Relaxed structures from a DFT study of SiHCl3 adsorbed on Si-terminated C54-TiSi2(111) precovered with 1.7 C6H6 per nm²

They can include metastable forms and reference structures, such as a clean host or a free molecule. Learned potentials proposed many of the starting structures, and made any amorphous part.

A slab (C18Cl3H19Si65Ti32), relaxed in rev-vdW-DF2 with the first 40 atoms held:
137
Lattice="13.9682 0 0 -5.9337 13.0041 0 0 0 25" pbc="T T F"
Si 10.981 0.555 6
Si 1.509 2.181 6
Si 6.006 3.806 6
Si 10.502 5.432 6
Si 1.03 7.057 6
Si 5.526 8.683 6
Si -3.946 10.308 6
Si 0.551 11.934 6
Si 8.08 1.548 6.934
Si -1.392 3.174 6.934
Si 3.104 4.799 6.934
Si 7.601 6.425 6.934
Si -1.871 8.05 6.934
Si 2.625 9.676 6.934
Si 7.122 11.301 6.934
Si -2.35 12.927 6.934
Ti 13.449 0.798 7.256
Ti 3.977 2.423 7.256
Ti 8.473 4.049 7.256
Ti -0.999 5.674 7.256
Ti 3.498 7.3 7.256
Ti 7.994 8.925 7.256
Ti -1.478 10.551 7.256
Ti 3.019 12.176 7.256
Ti 6.051 0.165 8.19
Ti 10.548 1.791 8.19
Ti 1.076 3.416 8.19
Ti 5.572 5.042 8.19
Ti 10.068 6.667 8.19
Ti 0.597 8.293 8.19
Ti 5.093 9.918 8.19
Ti -4.379 11.544 8.19
Si 1.948 1.04 8.512
Si 6.445 2.666 8.512
Si 10.941 4.291 8.512
Si 1.469 5.917 8.512
Si 5.965 7.542 8.512
Si -3.506 9.168 8.512
Si 0.99 10.793 8.512
Si 5.486 12.419 8.512
Si 3.535 3.709 9.446
Si -1.448 6.982 9.441
Si 8.502 0.453 9.458
Si 12.998 2.079 9.455
Si 8.019 5.328 9.452
Si 3.051 8.584 9.461
Si 7.545 10.209 9.453
Si -1.928 11.841 9.455
Si 4.345 1.296 9.736
Si 8.822 2.917 9.729
Si -0.658 4.564 9.745
Si 3.859 6.17 9.73
Si 8.354 7.798 9.732
Si -1.111 9.433 9.736
Si 3.379 11.049 9.739
Si 7.88 12.675 9.74
Si 10.91 0.654 10.54
Si 1.485 2.288 10.513
Si 5.925 3.916 10.539
Si 10.451 5.566 10.518
Si 0.946 7.162 10.531
Si 5.466 8.793 10.546
Si -4.018 10.43 10.548
Si 0.476 12.044 10.533
Ti 6.813 1.527 11.138
Ti 11.282 3.148 11.11
Ti 1.863 4.779 11.131
Ti 6.341 6.403 11.136
Ti -3.147 8.045 11.124
Ti 5.863 11.283 11.145
Ti 1.356 9.652 11.154
Ti -3.612 12.915 11.152
Ti 13.383 0.92 11.909
Ti 3.898 2.573 11.88
Ti 8.368 4.17 11.897
Ti 3.439 7.436 11.887
Ti 7.915 9.055 11.892
Ti -1.576 10.696 11.891
Ti 2.928 12.305 11.911
Ti -1.07 5.8 12.028
Si -0.297 3.432 12.181
Si 3.753 9.969 12.242
Si 8.245 11.576 12.248
Si 4.686 0.23 12.29
Si 9.179 1.839 12.261
Si 4.219 5.104 12.283
Si 8.734 6.72 12.273
Si -0.775 8.35 12.251
Si 10.535 5.228 12.84
Si 11.074 0.482 12.896
Si 1.6 2.111 12.885
Si 6.083 3.712 12.905
Si 1.168 7.029 12.882
Si 5.626 8.582 12.911
Si -3.849 10.173 12.91
Si 0.623 11.843 12.894
H -0.513 4.625 13.358
Si -1.419 5.988 14.613
Cl -2.5 7.608 15.448
H 2.525 8.916 15.534
Cl 11.676 4.319 15.63
H 4.106 10.844 15.602
H -3.351 11.728 15.605
Cl 0.407 6.125 15.747
H 5.175 7.144 15.709
H 7.666 7.275 15.728
C 2.15 9.928 15.711
C 3.036 11.009 15.746
H 3.864 0.848 15.81
H 8.134 11.753 15.752
C -3.878 12.67 15.773
C 2.774 0.856 15.893
C 5.772 6.24 15.852
C 7.166 6.313 15.865
H 0.09 9.293 15.864
C 0.782 10.137 15.892
C -5.273 12.685 15.853
H 9.18 0.142 15.994
H 4.043 4.956 16.004
C 5.135 5.009 16.02
C 2.554 12.302 15.968
C -0.015 0.886 16.063
H 12.862 0.901 16.122
C 2.097 2.062 16.103
C 7.926 5.157 16.053
H 9.016 5.216 16.07
C 0.3 11.432 16.114
C 0.703 2.077 16.194
H 2.655 2.996 16.198
C 5.895 3.85 16.206
C 7.291 3.925 16.225
C 1.185 12.513 16.155
H 6.742 0.519 16.329
H 5.396 2.888 16.345
H -0.77 11.594 16.264
H 0.176 3.019 16.355
H 7.888 3.022 16.37

A slab (C18Cl3H19Si65Ti32), relaxed in rev-vdW-DF2 with the first 40 atoms held:
137
Lattice="13.9682 0 0 -5.9337 13.0041 0 0 0 25" pbc="T T F"
Si 10.981 0.555 6
Si 1.509 2.181 6
Si 6.006 3.806 6
Si 10.502 5.432 6
Si 1.03 7.057 6
Si 5.526 8.683 6
Si -3.946 10.308 6
Si 0.551 11.934 6
Si 8.08 1.548 6.934
Si -1.392 3.174 6.934
Si 3.104 4.799 6.934
Si 7.601 6.425 6.934
Si -1.871 8.05 6.934
Si 2.625 9.676 6.934
Si 7.122 11.301 6.934
Si -2.35 12.927 6.934
Ti 13.449 0.798 7.256
Ti 3.977 2.423 7.256
Ti 8.473 4.049 7.256
Ti -0.999 5.674 7.256
Ti 3.498 7.3 7.256
Ti 7.994 8.925 7.256
Ti -1.478 10.551 7.256
Ti 3.019 12.176 7.256
Ti 6.051 0.165 8.19
Ti 10.548 1.791 8.19
Ti 1.076 3.416 8.19
Ti 5.572 5.042 8.19
Ti 10.068 6.667 8.19
Ti 0.597 8.293 8.19
Ti 5.093 9.918 8.19
Ti -4.379 11.544 8.19
Si 1.948 1.04 8.512
Si 6.445 2.666 8.512
Si 10.941 4.291 8.512
Si 1.469 5.917 8.512
Si 5.965 7.542 8.512
Si -3.506 9.168 8.512
Si 0.99 10.793 8.512
Si 5.486 12.419 8.512
Si 8.507 0.452 9.456
Si 13.004 2.08 9.456
Si 3.528 3.708 9.455
Si 8.025 5.33 9.456
Si -1.443 6.957 9.454
Si 3.05 8.583 9.457
Si 7.549 10.207 9.457
Si -1.924 11.834 9.458
Si 4.336 1.296 9.734
Si 8.831 2.919 9.737
Si -0.64 4.544 9.735
Si 3.856 6.172 9.741
Si 8.352 7.794 9.736
Si -1.118 9.423 9.741
Si 3.381 11.046 9.739
Si 7.875 12.673 9.742
Si 10.916 0.664 10.535
Si 1.439 2.292 10.538
Si 5.939 3.917 10.546
Si 10.433 5.543 10.541
Si 0.962 7.169 10.535
Si 5.454 8.797 10.526
Si -4.008 10.421 10.544
Si 0.487 12.044 10.537
Ti 6.817 1.527 11.132
Ti 11.31 3.151 11.128
Ti 1.838 4.779 11.139
Ti 6.338 6.409 11.14
Ti -3.135 8.03 11.122
Ti 1.363 9.655 11.142
Ti 5.859 11.278 11.137
Ti -3.612 12.911 11.145
Ti 13.364 0.941 11.907
Ti 3.892 2.564 11.895
Ti 8.389 4.186 11.9
Ti -1.091 5.815 11.895
Ti 3.417 7.441 11.912
Ti 7.923 9.065 11.896
Ti -1.556 10.693 11.905
Ti 2.932 12.314 11.896
Si 4.704 0.223 12.258
Si 9.183 1.849 12.275
Si -0.288 3.475 12.273
Si 4.211 5.098 12.262
Si 8.716 6.723 12.27
Si -0.771 8.354 12.28
Si 3.739 9.977 12.284
Si 8.223 11.604 12.274
Si 11.058 0.449 12.887
Si 1.594 2.099 12.903
Si 6.095 3.717 12.906
Si 10.588 5.305 12.897
Si 1.103 6.953 12.884
Si 5.627 8.599 12.882
Si -3.856 10.241 12.907
Si 0.641 11.841 12.899
H -3.238 7.857 14.533
H 4.307 1.921 15.28
H 11.378 2.809 15.451
H -1.018 4.735 15.532
C 4.841 1.03 15.62
H 6.768 2.012 15.639
H 1.822 8.818 15.606
H -2.863 12.792 15.65
C 12.429 2.645 15.704
C -0.656 3.727 15.744
H 2.791 6.526 15.694
C 2.898 8.684 15.744
C 6.223 1.083 15.822
C 3.442 7.397 15.787
H 3.309 10.805 15.805
C -1.787 12.84 15.833
H 12.202 0.509 15.945
C 4.82 7.223 15.941
C 3.733 9.8 15.854
C 12.893 1.355 15.974
H 5.247 6.218 15.963
Si -3.18 7.724 16.001
C 5.655 8.339 16.047
C 5.11 9.627 16.005
C 0.689 3.517 16.054
H 1.38 4.363 16.083
H 5.767 10.497 16.077
H 6.733 8.206 16.163
C 0.976 12.946 16.239
C 0.27 1.145 16.286
C 1.153 2.227 16.326
C -1.1 11.701 16.256
H -1.64 10.768 16.425
H 2.057 12.989 16.393
H 0.63 0.137 16.501
C 0.281 11.753 16.462
H 2.201 2.067 16.583
Cl 9.902 5.972 16.59
Cl -1.223 7.732 16.623
H 0.815 10.861 16.798
Cl -4.18 9.293 16.875

A slab (C18Cl3H19Si65Ti32), relaxed in rev-vdW-DF2 with the first 40 atoms held:
137
Lattice="13.9682 0 0 -5.9337 13.0041 0 0 0 25" pbc="T T F"
Si 10.981 0.555 6
Si 1.509 2.181 6
Si 6.006 3.806 6
Si 10.502 5.432 6
Si 1.03 7.057 6
Si 5.526 8.683 6
Si -3.946 10.308 6
Si 0.551 11.934 6
Si 8.08 1.548 6.934
Si -1.392 3.174 6.934
Si 3.104 4.799 6.934
Si 7.601 6.425 6.934
Si -1.871 8.05 6.934
Si 2.625 9.676 6.934
Si 7.122 11.301 6.934
Si -2.35 12.927 6.934
Ti 13.449 0.798 7.256
Ti 3.977 2.423 7.256
Ti 8.473 4.049 7.256
Ti -0.999 5.674 7.256
Ti 3.498 7.3 7.256
Ti 7.994 8.925 7.256
Ti -1.478 10.551 7.256
Ti 3.019 12.176 7.256
Ti 6.051 0.165 8.19
Ti 10.548 1.791 8.19
Ti 1.076 3.416 8.19
Ti 5.572 5.042 8.19
Ti 10.068 6.667 8.19
Ti 0.597 8.293 8.19
Ti 5.093 9.918 8.19
Ti -4.379 11.544 8.19
Si 1.948 1.04 8.512
Si 6.445 2.666 8.512
Si 10.941 4.291 8.512
Si 1.469 5.917 8.512
Si 5.965 7.542 8.512
Si -3.506 9.168 8.512
Si 0.99 10.793 8.512
Si 5.486 12.419 8.512
Si 3.536 3.709 9.446
Si -1.448 6.982 9.442
Si 8.502 0.453 9.458
Si 12.998 2.079 9.455
Si 8.02 5.328 9.453
Si 3.053 8.584 9.461
Si 7.546 10.209 9.454
Si -1.928 11.841 9.454
Si 4.346 1.296 9.736
Si 8.821 2.917 9.729
Si -0.659 4.563 9.745
Si 3.859 6.17 9.73
Si 8.354 7.798 9.732
Si -1.111 9.434 9.735
Si 3.378 11.049 9.739
Si 7.88 12.675 9.739
Si 10.908 0.655 10.539
Si 1.485 2.288 10.512
Si 5.926 3.916 10.54
Si 10.449 5.566 10.516
Si 0.948 7.161 10.532
Si 5.467 8.793 10.546
Si -4.018 10.429 10.55
Si 0.475 12.044 10.535
Ti 6.814 1.527 11.138
Ti 11.281 3.149 11.111
Ti 1.863 4.777 11.131
Ti 6.341 6.404 11.136
Ti -3.146 8.045 11.126
Ti 5.863 11.283 11.145
Ti 1.357 9.652 11.153
Ti -3.611 12.915 11.152
Ti 13.383 0.921 11.906
Ti 3.898 2.573 11.88
Ti 8.37 4.173 11.897
Ti 3.442 7.437 11.887
Ti 7.916 9.057 11.892
Ti -1.575 10.697 11.89
Ti 2.928 12.307 11.91
Ti -1.067 5.799 12.029
Si -0.295 3.431 12.181
Si -0.771 8.352 12.245
Si 3.753 9.972 12.241
Si 4.69 0.23 12.29
Si 9.179 1.841 12.265
Si 4.218 5.104 12.282
Si 8.735 6.721 12.276
Si 8.244 11.578 12.251
Si 10.539 5.234 12.841
Si 11.075 0.486 12.894
Si 1.6 2.104 12.884
Si 6.085 3.715 12.908
Si 1.172 7.023 12.882
Si 5.626 8.582 12.91
Si -3.849 10.178 12.912
Si 0.628 11.841 12.897
H -0.531 4.615 13.36
Si -1.386 6.004 14.612
Cl -2.343 7.703 15.441
Cl 11.58 4.412 15.642
H 6.842 7.425 15.631
H 3.51 9.478 15.581
H -2.922 12.058 15.567
C 2.758 10.257 15.731
H 4.204 11.864 15.73
H 3.816 1.404 15.763
Cl 0.439 5.993 15.75
H 4.626 6.29 15.791
C 6.789 6.35 15.815
H 1.103 8.865 15.77
C 1.41 9.911 15.837
C 3.148 11.597 15.816
H 8.62 11.554 15.787
C -3.631 12.866 15.762
C 2.752 1.178 15.874
C 5.549 5.716 15.907
H 8.938 6.109 15.889
C -4.994 12.583 15.88
C 7.967 5.612 15.956
C 0.45 10.907 16.031
C 2.189 12.593 16.015
C 0.028 0.612 16.111
H 8.43 0.636 16.077
C 1.839 2.213 16.106
C 5.487 4.34 16.147
H -0.604 10.63 16.116
C 0.84 12.248 16.125
H 12.93 0.391 16.199
C 0.476 1.929 16.228
H 2.182 3.247 16.189
H 4.517 3.845 16.228
C 7.905 4.237 16.193
H 6.021 0.02 16.285
C 6.665 3.601 16.292
H 8.829 3.665 16.302
H -0.234 2.74 16.401
H 6.615 2.527 16.487

A slab (C18Cl3H19Si65Ti32), relaxed in rev-vdW-DF2 with the first 40 atoms held:
137
Lattice="13.9682 0 0 -5.9337 13.0041 0 0 0 25" pbc="T T F"
Si 10.981 0.555 6
Si 1.509 2.181 6
Si 6.006 3.806 6
Si 10.502 5.432 6
Si 1.03 7.057 6
Si 5.526 8.683 6
Si -3.946 10.308 6
Si 0.551 11.934 6
Si 8.08 1.548 6.934
Si -1.392 3.174 6.934
Si 3.104 4.799 6.934
Si 7.601 6.425 6.934
Si -1.871 8.05 6.934
Si 2.625 9.676 6.934
Si 7.122 11.301 6.934
Si -2.35 12.927 6.934
Ti 13.449 0.798 7.256
Ti 3.977 2.423 7.256
Ti 8.473 4.049 7.256
Ti -0.999 5.674 7.256
Ti 3.498 7.3 7.256
Ti 7.994 8.925 7.256
Ti -1.478 10.551 7.256
Ti 3.019 12.176 7.256
Ti 6.051 0.165 8.19
Ti 10.548 1.791 8.19
Ti 1.076 3.416 8.19
Ti 5.572 5.042 8.19
Ti 10.068 6.667 8.19
Ti 0.597 8.293 8.19
Ti 5.093 9.918 8.19
Ti -4.379 11.544 8.19
Si 1.948 1.04 8.512
Si 6.445 2.666 8.512
Si 10.941 4.291 8.512
Si 1.469 5.917 8.512
Si 5.965 7.542 8.512
Si -3.506 9.168 8.512
Si 0.99 10.793 8.512
Si 5.486 12.419 8.512
Si 8.507 0.456 9.458
Si 13.004 2.079 9.455
Si 3.531 3.705 9.457
Si 8.027 5.332 9.455
Si -1.446 6.958 9.455
Si 3.052 8.584 9.456
Si 7.548 10.208 9.457
Si -1.922 11.833 9.456
Si 4.337 1.295 9.742
Si 8.834 2.92 9.733
Si -0.64 4.545 9.735
Si 3.857 6.17 9.733
Si 8.354 7.797 9.741
Si -1.118 9.422 9.736
Si 3.38 11.049 9.743
Si 7.876 12.672 9.735
Si 10.916 0.665 10.539
Si 1.447 2.291 10.544
Si 5.938 3.917 10.538
Si 10.436 5.543 10.541
Si 0.959 7.167 10.536
Si 5.461 8.794 10.536
Si -4.01 10.42 10.535
Si 0.489 12.047 10.542
Ti 6.818 1.531 11.14
Ti 11.315 3.154 11.134
Ti 1.841 4.782 11.136
Ti 6.338 6.404 11.137
Ti -3.134 8.031 11.137
Ti 1.363 9.654 11.137
Ti 5.86 11.282 11.14
Ti -3.612 12.905 11.137
Ti 13.366 0.937 11.894
Ti 3.897 2.564 11.909
Ti 8.388 4.189 11.892
Ti -1.082 5.812 11.897
Ti 3.415 7.443 11.891
Ti 7.918 9.065 11.908
Ti -1.56 10.691 11.898
Ti 2.939 12.318 11.909
Si 4.692 0.224 12.277
Si 9.198 1.849 12.258
Si -0.28 3.471 12.258
Si 4.215 5.101 12.265
Si 8.707 6.724 12.277
Si -0.764 8.353 12.268
Si 3.729 9.98 12.279
Si 8.238 11.6 12.262
Si 11.074 0.468 12.903
Si 1.596 2.078 12.903
Si 6.095 3.729 12.902
Si 10.586 5.322 12.897
Si 1.122 6.973 12.89
Si 5.612 8.588 12.887
Si -3.852 10.218 12.897
Si 0.635 11.828 12.898
H -2.321 7.442 15.116
H 7.192 1.529 15.262
H 8.909 3.33 15.309
H 2.189 5.068 15.42
H 3.947 6.824 15.385
H 6.258 11.237 15.359
H 8.021 12.992 15.405
C 8.204 1.309 15.61
C 9.17 2.319 15.631
C 7.283 10.973 15.629
C 8.274 11.957 15.649
C 3.216 4.815 15.69
C 4.206 5.8 15.666
Cl -0.698 5.169 15.931
H 6.831 8.881 15.915
C 7.608 9.649 15.93
C 8.54 0.013 16.009
C 10.474 2.032 16.043
H 11.231 2.82 16.048
C 3.541 3.505 16.048
C 5.524 5.474 15.994
H 6.303 6.24 15.964
C -4.375 11.615 15.959
H 1.852 12.228 15.99
H -3.596 12.381 15.958
H 2.766 2.737 16.065
Si -1.421 7.065 16.226
C 8.924 9.305 16.245
Cl 0.144 8.382 16.333
C -4.051 10.288 16.256
C 10.809 0.735 16.441
C 4.858 3.179 16.381
C 5.849 4.163 16.353
C 3.907 12.731 16.426
H 9.177 8.27 16.483
H -3.02 10.025 16.504
H 6.877 3.908 16.619
H 5.113 2.156 16.666
H 4.168 11.719 16.743
H 11.825 0.51 16.77
Cl -2.45 7.094 17.997

A slab (C18Cl3H19Si65Ti32), relaxed in rev-vdW-DF2 with the first 40 atoms held:
137
Lattice="13.9682 0 0 -5.9337 13.0041 0 0 0 25" pbc="T T F"
Si 10.981 0.555 6
Si 1.509 2.181 6
Si 6.006 3.806 6
Si 10.502 5.432 6
Si 1.03 7.057 6
Si 5.526 8.683 6
Si -3.946 10.308 6
Si 0.551 11.934 6
Si 8.08 1.548 6.934
Si -1.392 3.174 6.934
Si 3.104 4.799 6.934
Si 7.601 6.425 6.934
Si -1.871 8.05 6.934
Si 2.625 9.676 6.934
Si 7.122 11.301 6.934
Si -2.35 12.927 6.934
Ti 13.449 0.798 7.256
Ti 3.977 2.423 7.256
Ti 8.473 4.049 7.256
Ti -0.999 5.674 7.256
Ti 3.498 7.3 7.256
Ti 7.994 8.925 7.256
Ti -1.478 10.551 7.256
Ti 3.019 12.176 7.256
Ti 6.051 0.165 8.19
Ti 10.548 1.791 8.19
Ti 1.076 3.416 8.19
Ti 5.572 5.042 8.19
Ti 10.068 6.667 8.19
Ti 0.597 8.293 8.19
Ti 5.093 9.918 8.19
Ti -4.379 11.544 8.19
Si 1.948 1.04 8.512
Si 6.445 2.666 8.512
Si 10.941 4.291 8.512
Si 1.469 5.917 8.512
Si 5.965 7.542 8.512
Si -3.506 9.168 8.512
Si 0.99 10.793 8.512
Si 5.486 12.419 8.512
Si 8.508 0.455 9.458
Si 13.003 2.077 9.454
Si 3.533 3.705 9.455
Si 8.026 5.332 9.456
Si -1.444 6.958 9.456
Si 3.051 8.581 9.456
Si 7.549 10.207 9.454
Si -1.923 11.833 9.456
Si 4.335 1.293 9.738
Si 8.831 2.922 9.734
Si -0.641 4.545 9.728
Si 3.858 6.172 9.74
Si 8.353 7.794 9.735
Si -1.118 9.425 9.735
Si 3.381 11.045 9.74
Si 7.876 12.673 9.739
Si 1.447 2.288 10.549
Si 5.935 3.922 10.537
Si 10.432 5.543 10.545
Si 0.967 7.169 10.54
Si 5.455 8.794 10.529
Si -4.015 10.422 10.534
Si 0.486 12.046 10.545
Si 10.919 0.663 10.552
Ti 6.817 1.532 11.138
Ti 11.314 3.155 11.13
Ti 1.843 4.778 11.133
Ti 6.338 6.406 11.14
Ti -3.135 8.033 11.138
Ti 1.365 9.656 11.136
Ti 5.861 11.276 11.136
Ti -3.611 12.903 11.137
Ti 13.366 0.93 11.903
Ti 3.891 2.56 11.9
Ti 8.388 4.186 11.905
Ti -1.079 5.809 11.891
Ti 3.419 7.439 11.908
Ti 7.912 9.063 11.892
Ti -1.562 10.688 11.905
Ti 2.94 12.314 11.898
Si 9.202 1.843 12.245
Si -0.27 3.466 12.231
Si -0.754 8.345 12.248
Si 4.695 0.222 12.272
Si 4.218 5.096 12.278
Si 8.711 6.726 12.276
Si 3.735 9.976 12.284
Si 8.235 11.596 12.281
Si 11.074 0.447 12.919
Si 1.602 2.073 12.914
Si 6.092 3.699 12.899
Si 10.595 5.34 12.904
Si 1.115 6.944 12.895
Si 5.62 8.6 12.886
Si -3.859 10.197 12.894
Si 0.646 11.835 12.903
H -1.499 3.516 14.86
H 8.176 0.572 15.393
H -1.687 7.137 15.493
H -0.083 9.032 15.649
H 5.744 1.018 15.668
C 7.832 1.575 15.656
H 9.821 2.416 15.683
C -2.051 8.145 15.705
C 6.468 1.824 15.811
C 8.753 2.612 15.813
H 9.845 7.543 15.788
C -1.151 9.21 15.791
H 2.143 10.141 15.757
H 4.29 11.391 15.791
H 2.144 7.654 15.946
C -3.417 8.373 15.873
C 3.086 9.598 15.859
C 4.292 10.302 15.877
Cl 0.933 4.61 16.023
C 3.087 8.204 15.957
C 5.501 9.611 15.992
H 6.444 10.162 15.997
C 6.023 3.111 16.13
C 8.312 3.898 16.133
H 4.293 6.419 16.127
C 4.295 7.511 16.067
C 5.502 8.214 16.084
C -3.883 9.665 16.133
C -1.616 10.501 16.054
H -0.91 11.332 16.122
Si -0.794 3.511 16.158
H 6.449 7.675 16.162
C -2.982 10.73 16.227
H 4.955 3.303 16.252
C 6.948 4.146 16.296
H 9.036 4.707 16.259
H 9.015 9.845 16.265
H -3.348 11.74 16.426
H 6.601 5.15 16.55
Cl -0.329 1.587 16.687
Cl 11.97 4.352 17.586
